Simulation summary

Task: estimate the r2SCAN+rVV10 shifted to the HSE06 gap result for C11H11FO2 [P21].
Answer: direct absorption edge (α = 1 μm⁻¹) 4.70 eV, calculated absorption threshold measured from the band-gap energy 0.06 eV, direct absorption edge (α = 10 μm⁻¹) 4.71 eV, α_direct at λ = 589 nm 0.00 per μm and ideal solar cell efficiency η (thickness L = 0.5 μm, direct absorption) 0.0 %

Task: estimate the r2SCAN shifted to the HSE06 gap result for Ag₂Mg₂TeO₆ [No. 12].
Answer: direct absorption edge (α = 1 μm⁻¹) 4.26 eV, calculated absorption threshold measured from the band-gap energy 1.64 eV, direct absorption edge (α = 10 μm⁻¹) 4.99 eV, α_direct at λ = 589 nm 0.00 per μm and ideal solar cell efficiency η (thickness L = 0.5 μm, direct absorption) 0.9 %

Task: estimate the r2SCAN+rVV10 shifted to the HSE06 gap result for C₁₇H₁₄O₃S [No. 2].
Answer: direct absorption edge (α = 1 μm⁻¹) 3.91 eV, calculated absorption threshold measured from the band-gap energy 0.11 eV, direct absorption edge (α = 10 μm⁻¹) 4.01 eV, α_direct at λ = 589 nm 0.00 per μm and ideal solar cell efficiency η (thickness L = 0.5 μm, direct absorption) 0.1 %

Q: What does r2SCAN shifted to the HSE06 gap give for Li₆Sr₃Nb₂O₁₁ [No. 51]?
A: The direct absorption edge (α = 1 μm⁻¹) is 5.53 eV, the calculated absorption threshold measured from the band-gap energy is 0.33 eV, the direct absorption edge (α = 10 μm⁻¹) is 5.77 eV, the α_direct at λ = 589 nm is 0.00 per μm and the ideal solar cell efficiency η (thickness L = 0.5 μm, direct absorption) is 0.0 %.

Q: What does r2SCAN+rVV10 shifted to the HSE06 gap give for C6H6CoNO3P [P-1]?
A: The direct absorption edge (α = 1 μm⁻¹) is 4.05 eV, the calculated absorption threshold measured from the band-gap energy is 0.09 eV, the direct absorption edge (α = 10 μm⁻¹) is 4.19 eV, the α_direct at λ = 589 nm is 0.00 per μm and the ideal solar cell efficiency η (thickness L = 0.5 μm, direct absorption) is 0.0 %.

Task: estimate the r2SCAN+rVV10 shifted to the HSE06 gap result for CsTlBr4 [P212121].
Answer: direct absorption edge (α = 1 μm⁻¹) 2.90 eV, calculated absorption threshold measured from the band-gap energy 0.02 eV, direct absorption edge (α = 10 μm⁻¹) 3.24 eV, α_direct at λ = 589 nm 0.00 per μm and ideal solar cell efficiency η (thickness L = 0.5 μm, direct absorption) 5.7 %

Q: What does r2SCAN+rVV10 shifted to the HSE06 gap give for Cs₃KBi₂O₅ [No. 8]?
A: The direct absorption edge (α = 1 μm⁻¹) is 3.86 eV, the calculated absorption threshold measured from the band-gap energy is 0.04 eV, the direct absorption edge (α = 10 μm⁻¹) is 4.06 eV, the α_direct at λ = 589 nm is 0.00 per μm and the ideal solar cell efficiency η (thickness L = 0.5 μm, direct absorption) is 0.1 %.

Task: estimate the r2SCAN+rVV10 shifted to the HSE06 gap result for K5H3Cl2 [C2/m].
Answer: direct absorption edge (α = 1 μm⁻¹) 4.89 eV, calculated absorption threshold measured from the band-gap energy 0.34 eV, direct absorption edge (α = 10 μm⁻¹) 5.10 eV, α_direct at λ = 589 nm 0.00 per μm and ideal solar cell efficiency η (thickness L = 0.5 μm, direct absorption) 0.0 %